interstitial O at the 180° domain wall on (100) in polar orthorhombic (Pca21) HfO2, tetragonal component reversed, polar layers kept in register, charge -2, site (0, 0, 0.5) in fractional coordinates of the non-polar parent cell, 51 Å² of wall for each defect, switching path with O crossing the cation plane
functional: r2SCAN on r2SCAN+rVV10 geometries
remark: not checked against measurements
ΔE‡ for motion of the undefected domain wall, same area of wall: 0.090 eV

Mg in place of Hf at the 180° domain wall on (100) in polar orthorhombic (Pca21) HfO2, with the tetragonal pattern reversed and the polar layers in register, charge -2, defect at (0, 0, 0) of the non-polar parent's cell, one defect per 51 Å² of wall, wall moving with oxygen crossing the cation plane
functional: LDA on r2SCAN+rVV10 geometries
remark: not checked against measurements
ΔE‡ for motion of the undefected domain wall, same area of wall: 0.124 eV

N dopant on the O site at the 180° (010) domain wall in orthorhombic Pca2_1 Hf0.5Zr0.5O2, with the tetragonal pattern kept and the polar layers in register, cations ordered in planes that alternate along c, at -1% biaxial strain across the polar axis, charge -1, defect at (0.25, 0.75, 0.25) of the non-polar parent's cell, 3-fold O site, one defect per 53 Å² of wall, wall moving with oxygen staying in its cation tetrahedron
functional: r2SCAN+rVV10
remark: not checked against measurements
ΔE‡ for motion of the undefected domain wall, same area of wall: 0.097 eV

substitutional Cd on the Al site at the 180° domain wall lying in the (11-20) plane of wurtzite AlN, armchair IDB, q = -1, 1 defect per 107 Å² of wall, rigid planar wall motion
functional: LDA on r2SCAN+rVV10 geometries
remark: not checked against measurements
ΔE‡ for motion of the undefected domain wall, same area of wall: 1.946 eV

yttrium substituted for titanium at the head-to-tail 90° (101) domain boundary in tetragonal PbTiO3, net defect charge -1, site x = 0.5, y = 0.5, z = 0.5 in the nonpolar parent's cell, 89 Å² of domain boundary per defect
functional: r2SCAN+rVV10
remark: not checked against measurements; a lower bound
ΔE‡ for motion of the undefected domain wall, same area of wall: 0.043 eV